{"compound": "amorphous InGaZnO4 (a-InGaZnO4)", "system": "O atom (bonded to 1 In and 2 Ga; 3.17 Å from the defect) at interstitial H (charge +1; as a hydroxyl; nearest metals In at 2.6 Å, In at 2.7 Å, Ga at 3.0 Å, Ga at 3.0 Å and Zn at 3.4 Å)", "method": "HSE06 on r²SCAN geometries", "remark": "such values missed their lab check; a learned potential made the glass", "¹⁷O quadrupole coupling constant (C_Q) [MHz]": 6.15}